Task: estimate the r²SCAN result for Co12Hf2Si7 (P-6).
Answer: d ln M/d ln V 2.60 and bulk modulus 213 GPa

Task: estimate the r²SCAN result for Ga5Ni2Zr (I4/mmm).
Answer: resistivity × MFP, worst axis 25.2 ×10⁻¹⁶ Ω m²

Q: What does r²SCAN give for ThCr2Si2-type Ir2Si2Sm?
A: The EFG tensor eigenvalue V_zz for Si is 0.88 ×10²¹ V/m² and the silicon electric field gradient (EFG) asymmetry parameter is 0.00.

Task: estimate the r²SCAN result for As2CsO8Sb (P-3).
Answer: mean Cs Bader volume 38.1 Å³, mean Sb Bader volume 8.6 Å³, mean As Bader volume 8.0 Å³ and mean O Bader volume 16.5 Å³